Simulation summary

DFT-HSE06 run on GaAl₄BN₆ (space group P3, no. 143), O_N defect (site 1 of 4), 1 in every 18 substituted finished: calculated maximum bandgap in the neighbourhood of the Fermi energy = 3.761 eV, calculated highest occupied to lowest unoccupied eigenvalue gap = 1.063 eV, net spin magnetization integrated over the cell = 1 Bohr magnetons, maximum site-projected spin moment = 0.221 Bohr magnetons
DFT-PBEsol run on Co₆BSn₂ (space group Fm3̄m, no. 225), (111) face, slab thickness = 4.3 Å finished: vacuum work function = 4.8 eV
DFT-HSE06 run on zinc-blende ZnPo, (110) face, slab thickness = 6.7 Å finished: ⟨dNN⟩ = 2.707 angstrom, film thickness t from the outermost nuclear positions = 4.851 angstrom, minimum nearest-neighbour distance = 2.697 angstrom
BEEF-vdW run on La₆SbTe₃S₂ (space group C2/m, no. 12), (010) face, slab thickness = 19.6 Å (remark: doubtful: it includes the strain energy of another functional's geometry) finished: specific surface energy = 0.9 J m-2
DFT-PBEsol run on LaCoAl (space group Pbcm) finished: mean density of states in a window of roughly ±0.4 eV centred on EF = 0.781 states/eV per atom
SG4 run on Sc₂Zn₂Al (space group P4/mbm, no. 127), (100) face, slab thickness = 6.7 Å finished: vacuum work function = 3.2 eV
DFT-r2SCAN run on ZnCdSnGeAs₄ (space group P1, no. 1) finished: formation energy per atom = -0.2 eV per atom
DFT-HSE06 run on Ti₄AlSiN₂ (space group P6̄m2, no. 187), N_Si⁰ defect, supercell size: 32 atoms, reference: pure elements (remark: doubtful: it includes the strain energy of another functional's geometry) finished: ΔEf = 1.2 eV
DFT-r2SCAN run on RbKMnF₆ (space group F4̄3m, no. 216) finished: mean atomic volume = 16 Å³/atom
DFT-HSE06 run on CoSn4 (space group Ccce), (110) surface, 8.2 Å film finished: vacuum work function = 4.4 eV
HSE12s run on Ruddlesden–Popper bilayer strontium ruthenate (space group Ccce, no. 68), Bi_Ru defect, 1 in every 8 substituted finished: maximum site-projected spin moment = 1.414 Bohr magnetons
r²SCAN+D3(BJ) run on silicon disulfide (space group P2₁/c, no. 14), Te_S defect (site 2 of 2), 1 in every 24 substituted finished: cell parameter a = 6.286 angstrom, lattice parameter b = 7.818 angstrom, unit-cell parameter c = 5.916 angstrom, ⟨dNN⟩ (dopant site, 2-fold coordination) = 2.468 angstrom, per-atom volume change ΔV/V0 = 2.960 %
DFT-r2SCAN run on ScNi₂AsO₆ (space group R3, no. 146), Cd_Sc defect, 1 in every 4 substituted finished: cell parameter a = 5.039 angstrom, unit-cell parameter c = 13.77 angstrom, ⟨dNN⟩ (dopant site, 6-fold coordination) = 2.262 angstrom, per-atom volume change ΔV/V0 = 0.673 %
DFT-PBEsol run on Sc3Rh4Zn (space group R-3m) finished: bulk modulus B = 162 GPa
DFT-HSE06 run on chalcopyrite cadmium germanium arsenide, Y_Cd defect, 1 in every 10 substituted (remark: doubtful: it includes the strain energy of another functional's geometry) finished: substitutional energy = -0.8 eV
DFT-r2SCAN run on VPt4 (space group C2/m) finished: cell parameter a = 8.748 angstrom, lattice parameter b = 3.858 angstrom, unit-cell parameter c = 6.187 angstrom
rev-vdW-DF2 run on SnSeTe (space group Pnma, no. 62) finished: calculated Eg = 0.0 eV
PBEsol+D3(BJ) run on HgHI (space group P1), sheet, 2 layers finished: E_vac − E_VBM = 5.9 eV
HISS run on Sc₂Co₂Si (space group Immm, no. 71), (100) face, slab thickness = 5.6 Å finished: mean density of states in a window of roughly ±0.2 eV centred on EF = 0.393 states/eV per atom
DFT-r2SCAN run on ScRh2CoC (space group P4/mmm), Pd substituting for Rh, 1 in 12 finished: cell parameter a = 4.107 angstrom, unit-cell parameter c = 3.747 angstrom, ⟨dNN⟩ (dopant site, 2-fold coordination) = 2.078 angstrom, per-atom volume change ΔV/V0 = 0.468 %
r²SCAN+rVV10 run on TiAu2Al (space group P4/mmm), (110) surface, 8.6 Å film finished: net magnetization = 0.3 μB/atom
DFT-PBEsol run on InSbTe₂ (space group R3̄m, no. 166), (101̄0) face, slab thickness = 3.8 Å finished: specific surface energy = 0.4 J m-2
DFT-r2SCAN run on Ta₃B₄ (space group Immm, no. 71), Al_B defect (9-fold site), 1 in every 20 substituted finished: cell parameter a = 3.177 angstrom, lattice parameter b = 3.307 angstrom, unit-cell parameter c = 14.11 angstrom, ⟨dNN⟩ (dopant site, 2-fold coordination) = 2.046 angstrom, per-atom volume change ΔV/V0 = 2.751 %
DFT-HSE06 run on SnSi7 (space group P21/m), Al substituting for Sn, 1 in 8 finished: mean density of states in a window of roughly ±0.4 eV centred on EF = 0.099 states/eV per atom